crystal & space group & experimental value & theory & n_max − n_min & real part of the refractive index \\
\hline
K2BC3N3 & Fdd2 & - & r²SCAN, of the electrons alone, at long wavelengths & 0.194 & 1.697 \\
K2Mg(SeO3)2 & R-3m & - & HSE06, of the electrons alone, at long wavelengths & 0.136 & 1.657 \\
BaGa2Te4 & Cccm & - & r²SCAN, of the electrons alone, at long wavelengths & 0.402 & 2.749 \\
AgBiCdSe3 & Imm2 & - & r²SCAN, of the electrons alone, at long wavelengths & 1.189 & 4.478 \\
KMgP & P4/nmm & - & r²SCAN, of the electrons alone, at long wavelengths & 0.221 & 2.310 \\
B-Nb2O5 & C2/c & refractive index 2.64 (B, at 632.8 nm) & HSE06, of the electrons alone, at long wavelengths & 0.244 & 2.256 \\
Li3AuTe2 & R-3c & - & r²SCAN, of the electrons alone, at long wavelengths & 0.815 & 2.637 \\
LuOCl & R-3m & - & r²SCAN, of the electrons alone, at long wavelengths & 0.120 & 1.851 \\
Ta(TeO3)2Cl & P-1 & - & r²SCAN, of the electrons alone, at long wavelengths & 0.254 & 2.141 \\
matlockite PbClF & - & refractive index 2.1 (matlockite, at 589 nm) & r²SCAN, of the electrons alone, at long wavelengths & 0.124 & 2.083 \\
CsZnSb & P63/mmc & - & r²SCAN, of the electrons alone, at long wavelengths & 1.252 & 3.050 \\
RaPbHf2S6 & R3 & - & r²SCAN, of the electrons alone, at long wavelengths & 0.088 & 2.933 \\
Bi2O2S & Cmce & - & r²SCAN, of the electrons alone, at long wavelengths & 0.279 & 3.095 \\
HgPtS2 & C2/m & - & r²SCAN, of the electrons alone, at long wavelengths & 0.897 & 3.157 \\
K2PdP2 & Cmcm & - & r²SCAN, of the electrons alone, at long wavelengths & 0.906 & 2.620 \\
CsNaPdP2 & Cmcm & - & r²SCAN, of the electrons alone, at long wavelengths & 1.103 & 2.939 \\
Li2MoO3S & Pmn21 & - & r²SCAN, of the electrons alone, at long wavelengths & 0.260 & 1.828 \\
Tl3InCl4 & Pmmn & - & r²SCAN, of the electrons alone, at long wavelengths & 0.171 & 2.249 \\
Bi2GeSe4 & R-3m & - & r²SCAN, of the electrons alone, at long wavelengths & 0.935 & 4.377 \\
LuOI & Pmmn & - & r²SCAN, of the electrons alone & 0.236 & 1.983 \\
Tl2PbMo2O8 & R-3m & - & r²SCAN, of the electrons alone, at long wavelengths & 0.060 & 2.110 \\
CsAu3Se2 & P-3m1 & - & r²SCAN, of the electrons alone, at long wavelengths & 0.312 & 2.464 \\
KICl & I4/mmm & - & r²SCAN, of the electrons alone, at long wavelengths & 0.621 & 1.808 \\
Cs3LaI4Br2 & P-4 & - & r²SCAN, of the electrons alone & 0.028 & 1.805 \\
CsYCdSe3 & Cmcm & - & r²SCAN, of the electrons alone, at long wavelengths & 0.319 & 2.256 \\
brannerite-type ZnV2O6 & C2/m & - & r²SCAN, of the electrons alone, at long wavelengths & 0.312 & 2.371 \\
MgHF & Cmmm & - & HSE06, of the electrons alone, at long wavelengths & 0.091 & 1.572 \\
LiSrN & P42/mmc & - & r²SCAN, of the electrons alone, at long wavelengths & 0.226 & 2.416 \\
Bi2GeTe4 & P-3m1 & - & r²SCAN, of the electrons alone, at long wavelengths & 1.874 & 4.697 \\
Tl2BaSrF6 & P4mm & - & HSE06, of the electrons alone, at long wavelengths & 0.029 & 1.620 \\
HgMoO4 & C2/c & - & r²SCAN, of the electrons alone & 0.336 & 2.242 \\
CsBi2CuS4 & Cmc21 & - & r²SCAN, of the electrons alone, at long wavelengths & 0.332 & 3.278 \\